Task: estimate the binary-encounter-Bethe (BEB) theory on G0W0 levels//ωB97X-D3(BJ) result for gaseous WO2(NMe2)2 (name: bis(dimethylamido)dioxotungsten) (remark: not checked against measurements).
Answer: peak total electron-impact ionization cross section 24.6 Å² and electron energy at the peak of the ionization cross section 79 eV

Q: What does binary-encounter-Bethe (BEB) theory on Hartree-Fock orbitals with an ωB97M-V threshold give for gaseous BH3(PH3) (name: trihydrido(phosphine)boron) (remark: this method missed its lab check)?
A: The peak total electron-impact ionization cross section is 8.20 Å².

Task: estimate the binary-encounter-Bethe (BEB) theory on Hartree-Fock orbitals with an ωB97M-V threshold result for gaseous SOI2 (name: diiodooxosulfur) (remark: this method missed its lab check).
Answer: peak total electron-impact ionization cross section 13.9 Å²

Task: estimate the binary-encounter-Bethe (BEB) theory on G0W0 levels//ωB97X-D3(BJ) result for gaseous TiF4(NCMe) (name: (acetonitrile)tetrafluorotitanium) (remark: not checked against measurements).
Answer: peak total electron-impact ionization cross section 14.0 Å² and electron energy at the peak of the ionization cross section 102 eV

Task: estimate the binary-encounter-Bethe (BEB) theory on G0W0 levels//ωB97X-D3(BJ) result for gaseous GeMe(OMe) (name: methoxo(methyl)germanium) (remark: this method missed its lab check).
Answer: peak total electron-impact ionization cross section 11.9 Å²

Task: estimate the binary-encounter-Bethe (BEB) theory on G0W0 levels//ωB97X-D3(BJ) result for gaseous ZrCpMe3 (name: (cyclopentadienyl)trimethylzirconium) (remark: not checked against measurements).
Answer: peak total electron-impact ionization cross section 27.7 Å² and electron energy at the peak of the ionization cross section 69 eV

Task: estimate the binary-encounter-Bethe (BEB) theory on G0W0 levels//ωB97X-D3(BJ) result for gaseous RuMeF2 (name: difluoro(methyl)ruthenium) (remark: not checked against measurements).
Answer: peak total electron-impact ionization cross section 11.1 Å² and electron energy at the peak of the ionization cross section 91 eV

Q: What does binary-encounter-Bethe (BEB) theory on Hartree-Fock orbitals with an ωB97M-V threshold give for gaseous V(NHMe)4 (name: tetrakis(methylamido)vanadium) (remark: not checked against measurements)?
A: The peak total electron-impact ionization cross section is 24.4 Å² and the electron energy at the peak of the ionization cross section is 78 eV.

Q: What does binary-encounter-Bethe (BEB) theory on G0W0 levels//ωB97X-D3(BJ) give for gaseous IrCl3 (name: iridium trichloride) (remark: not checked against measurements)?
A: The peak total electron-impact ionization cross section is 16.2 Å² and the electron energy at the peak of the ionization cross section is 70 eV.

Task: estimate the binary-encounter-Bethe (BEB) theory on G0W0 levels//ωB97X-D3(BJ) result for gaseous WHF4 (name: tetrafluorohydridotungsten) (remark: not checked against measurements).
Answer: peak total electron-impact ionization cross section 9.40 Å² and electron energy at the peak of the ionization cross section 108 eV

Task: estimate the binary-encounter-Bethe (BEB) theory on G0W0 levels//ωB97X-D3(BJ) result for gaseous PMe2(NEtMe) (name: (ethylmethylamino)dimethylphosphine) (remark: this method missed its lab check).
Answer: peak total electron-impact ionization cross section 21.9 Å²

Task: estimate the binary-encounter-Bethe (BEB) theory on G0W0 levels//ωB97X-D3(BJ) result for gaseous Ru(EtCp)Et(CO)2 (name: dicarbonyl(ethyl)(ethylcyclopentadienyl)ruthenium) (remark: not checked against measurements).
Answer: peak total electron-impact ionization cross section 36.3 Å² and electron energy at the peak of the ionization cross section 76 eV

Task: estimate the binary-encounter-Bethe (BEB) theory on Hartree-Fock orbitals with an ωB97M-V threshold result for gaseous BMe2(OCH2CF3) (name: dimethyl(2,2,2-trifluoroethoxy)borane) (remark: this method missed its lab check).
Answer: peak total electron-impact ionization cross section 14.6 Å²

Task: estimate the binary-encounter-Bethe (BEB) theory on Hartree-Fock orbitals with an ωB97M-V threshold result for gaseous GeHEt (name: ethylhydridogermanium) (remark: this method missed its lab check).
Answer: peak total electron-impact ionization cross section 10.0 Å²

Q: What does binary-encounter-Bethe (BEB) theory on G0W0 levels//ωB97X-D3(BJ) give for gaseous Ti(OiPr)2 (name: diisopropoxotitanium) (remark: not checked against measurements)?
A: The peak total electron-impact ionization cross section is 25.9 Å² and the electron energy at the peak of the ionization cross section is 76 eV.

Task: estimate the binary-encounter-Bethe (BEB) theory on Hartree-Fock orbitals with an ωB97M-V threshold result for gaseous AlClBr2 (name: dibromochloroaluminium) (remark: this method missed its lab check).
Answer: peak total electron-impact ionization cross section 13.0 Å²

Task: estimate the binary-encounter-Bethe (BEB) theory on G0W0 levels//ωB97X-D3(BJ) result for gaseous NHBr (name: bromohydridonitrogen) (remark: this method missed its lab check).
Answer: peak total electron-impact ionization cross section 6.33 Å²

Q: What does binary-encounter-Bethe (BEB) theory on G0W0 levels//ωB97X-D3(BJ) give for gaseous CFBr3 (name: tribromofluoromethane) (remark: this method missed its lab check)?
A: The peak total electron-impact ionization cross section is 14.8 Å².

Q: What does binary-encounter-Bethe (BEB) theory on Hartree-Fock orbitals with an ωB97M-V threshold give for gaseous Al(CF3) (name: (trifluoromethyl)aluminium) (remark: this method missed its lab check)?
A: The peak total electron-impact ionization cross section is 7.27 Å².

Task: estimate the binary-encounter-Bethe (BEB) theory on G0W0 levels//ωB97X-D3(BJ) result for gaseous MnI(CO)2 (name: dicarbonyliodomanganese) (remark: not checked against measurements).
Answer: peak total electron-impact ionization cross section 15.3 Å² and electron energy at the peak of the ionization cross section 75 eV